Calculated properties

When Co₃Pd (100) (space group Imm2, orthorhombic) (7.7 Å thick film) is calculated with DFT (PBEsol), the mean density of states in a window of roughly ±0.2 eV centred on E_F is 1.085 states/eV per atom, the degree of spin polarisation around E_F is -82.47 % and the maximum site-projected spin moment is 2.015 μ_B.
We ran DFT-LDA on Hf2S (space group P63/mmc) and found that its mean density of states in a window of roughly ±0.2 eV centred on E_F is 0.425 states/eV per atom.
We ran DFT (PBEsol) on CSTa₂ (11-20) (space group R-3m, rhombohedral) (11.3 Å thick film) and found that its mean density of states in a window of roughly ±0.2 eV centred on E_F is 0.503 states/eV per atom.
We ran DFT (PBE) on beta-cobalt aluminide (110) (6.0 Å thick film) and found that its mean density of states in a window of roughly ±0.2 eV centred on E_F is 0.885 states/eV per atom.
We ran DFT (PBEsol) on a (111) thin film of rhodium metal (Rh) (roughly 11 Å in thickness, outermost Rh sites occupied by Au) and found that its mean density of states in a window of roughly ±0.2 eV centred on E_F is 1.147 states/eV per atom.
We ran DFT (PBEsol) on the (110) surface of VAu4 (space group I4/m) (13.8 Å film) and found that its mean density of states in a window of roughly ±0.2 eV centred on E_F is 1.002 states/eV per atom, its degree of spin polarisation around E_F is 64.01 % and its maximum site-projected spin moment is 2.401 μ_B.
When a (101) thin film of As₂Ni₂Sr (~8 Å thick, indexed on the ordered crystal's axes, outermost As replaced by Ge) is calculated with DFT-LDA, the mean density of states in a window of roughly ±0.2 eV centred on E_F is 0.450 states/eV per atom.
We ran r²SCAN+SOC on MoN₂Ti (space group P-3m1, trigonal) (remark: doubtful) and found that its mean density of states in a window of roughly ±0.2 eV centred on E_F is 0.273 states/eV per atom.
When the (001) surface of Pd2Ni3 (space group C2/m) (10.9 Å film) is calculated with r2SCAN meta-GGA, the mean density of states in a window of roughly ±0.2 eV centred on E_F is 1.056 states/eV per atom, the degree of spin polarisation around E_F is -72.93 % and the maximum site-projected spin moment is 0.986 μ_B.
When γ-CuTi (100) (space group P4/nmm, tetragonal) (7.8 Å thick film) is calculated with DFT (PBEsol), the mean density of states in a window of roughly ±0.2 eV centred on E_F is 0.986 states/eV per atom.
We ran DFT (PBEsol) on a (101) film of NiFe (about 10 Å thick ({111} on the underlying cubic axes)) and found that its mean density of states in a window of roughly ±0.2 eV centred on E_F is 0.907 states/eV per atom, its degree of spin polarisation around E_F is -62.90 % and its maximum site-projected spin moment is 2.840 μ_B.
When IrRuSi₄ (11-20) (space group R-3m, rhombohedral) (3.8 Å thick film) is calculated with DFT (PBEsol), the mean density of states in a window of roughly ±0.2 eV centred on E_F is 0.418 states/eV per atom.
We ran DFT (PBE) on the (100) surface of Ni2GeSi (space group P21) (14.0 Å film) and found that its mean density of states in a window of roughly ±0.2 eV centred on E_F is 0.423 states/eV per atom.
We ran revPBE+D3(BJ) on CGeSi₂ (11-20) (space group R3m, rhombohedral) (10.0 Å thick film) and found that its mean density of states in a window of roughly ±0.2 eV centred on E_F is 0.305 states/eV per atom.
When the (110) surface of FePtNi2 (space group Pmmm) (8.3 Å film) is calculated with DFT (PBE), the mean density of states in a window of roughly ±0.2 eV centred on E_F is 1.066 states/eV per atom, the degree of spin polarisation around E_F is -56.46 % and the maximum site-projected spin moment is 2.958 μ_B.
When hexagonal molybdenum phosphide (11-20) (6.4 Å thick film) is calculated with DFT (PBE), the mean density of states in a window of roughly ±0.2 eV centred on E_F is 0.758 states/eV per atom.
We ran r²SCAN+rVV10 on iron tetraboride (FeB₄) (space group Pnnm, orthorhombic) and found that its mean density of states in a window of roughly ±0.2 eV centred on E_F is 0.346 states/eV per atom.
We ran RPBE on HfS₂Se₂Ti (space group Pm, monoclinic) (remark: doubtful) and found that its mean density of states in a window of roughly ±0.2 eV centred on E_F is 0.112 states/eV per atom.
We ran DFT (PBE) on a (001) film of IrCoSi2 (about 9 Å thick, with Pd for the outermost Ir) and found that its mean density of states in a window of roughly ±0.2 eV centred on E_F is 0.460 states/eV per atom.
When BiCu₂Sn (11-20) (space group P-6m2, hexagonal) (4.2 Å thick film) is calculated with optB88-vdW (remark: doubtful), the mean density of states in a window of roughly ±0.2 eV centred on E_F is 0.416 states/eV per atom.
We ran DFT-LDA on the (001) surface of zirconium disilicide (ZrSi₂) (space group Cmcm, orthorhombic) (9.2 Å thick film) and found that its mean density of states in a window of roughly ±0.2 eV centred on E_F is 0.384 states/eV per atom.
We ran DFT (PBEsol) on a (010) thin film of IrSi₂Ti (~9 Å thick, indexed on the ordered crystal's axes, outermost Si replaced by Ge) and found that its mean density of states in a window of roughly ±0.2 eV centred on E_F is 0.663 states/eV per atom.
We ran PW91+SOC on the (110) surface of Au (space group Im-3m) (9.2 Å film) (remark: doubtful) and found that its mean density of states in a window of roughly ±0.2 eV centred on E_F is 0.319 states/eV per atom.
When Ge₂Si₂TiZr (110) (space group F222, orthorhombic) (4.3 Å thick film) is calculated with r²SCAN+rVV10, the mean density of states in a window of roughly ±0.2 eV centred on E_F is 0.450 states/eV per atom.
When Rh₃Te₄ (001) (space group C2/m, monoclinic) (11.9 Å thick film) is calculated with DFT (PBE), the mean density of states in a window of roughly ±0.2 eV centred on E_F is 0.828 states/eV per atom.
When NiAs-type CuSn (10-10) (10.9 Å thick film) is calculated with DFT (PBE) (remark: doubtful), the mean density of states in a window of roughly ±0.2 eV centred on E_F is 0.454 states/eV per atom.
We ran r²SCAN+D4 on the (100) surface of calcium diazenide (CaN₂) (space group I4/mmm, tetragonal) (7.1 Å thick film) and found that its mean density of states in a window of roughly ±0.2 eV centred on E_F is 0.391 states/eV per atom.
When inverse Heusler Mn2RuSi (space group F-43m) is calculated with DFT (PBE) (remark: doubtful), the mean density of states in a window of roughly ±0.2 eV centred on E_F is 0.310 states/eV per atom, the average band velocity magnitude at E_F is 2.425 10⁵ m/s, the degree of spin polarisation around E_F is 89.08 % and the maximum site-projected spin moment is 2.526 μ_B.
When Fe₂Si₂Y (100) (space group I4/mmm, tetragonal) (9.8 Å thick film) is calculated with DFT (PBE) (remark: doubtful), the mean density of states in a window of roughly ±0.2 eV centred on E_F is 1.111 states/eV per atom.
When a (001) thin film of titanium disilicide (TiSi₂) (slab thickness of about 7 Å) is calculated with DFT (PBEsol), the mean density of states in a window of roughly ±0.2 eV centred on E_F is 0.456 states/eV per atom.
We ran vdW-DF-cx on PdPtSi₂ (space group P2₁/m, monoclinic) and found that its mean density of states in a window of roughly ±0.2 eV centred on E_F is 0.248 states/eV per atom.
When a (001) thin film of indium (In) (roughly 7 Å in thickness, outermost In sites occupied by Al) is calculated with DFT (PBEsol) (remark: doubtful), the mean density of states in a window of roughly ±0.2 eV centred on E_F is 0.683 states/eV per atom.